According to SevenNet-l3i5 (machine-learned potential), HfMoCSi (space group R3m) (remark: without LO-TO splitting) has an ω_max(Γ) of 583 1/cm.